Simulation summary

## reactant complex (RC) of the protolysis Sn(CH3O)2Cl2(g) + CH3OH(g) → Sn(CH3O)3Cl(g) + HCl(g), calculated as a singlet
ωB97X-D3(BJ) results
length of the Sn–Cl bond that is cleaved in the reaction: 2.32 Å
Mayer bond index of the Sn-Cl bond that the reaction cleaves: 0.96
length of the H–O bond that is cleaved in the reaction: 0.97 Å
Mayer bond index of the H-O bond that the reaction cleaves: 0.94
Sn-O internuclear distance for the bond formed in going from reactants to products: 2.28 Å
bond order (Mayer) of the Sn–O bond formed on going from reactants to products: 0.36

## gas-phase ligand-exchange reaction SnHCl + SiH4 → SnH2 + SiH3Cl
ωB97X-D3(BJ) results
Sn–Cl bond distance (reacting bond, first reactant): 2.36 Å
Mayer bond order (MBO) of the reactive Sn–Cl bond in the first reactant: 0.99
atomic charge of Sn in the first reactant from Hirshfeld population analysis: 0.39 e
length of the reacting Si–H bond in the second reactant: 1.48 Å
Mayer bond index for the Si-H bond that reacts in the second reactant: 0.96
charge on the silicon centre in the second reactant by Hirshfeld partitioning: 0.29 e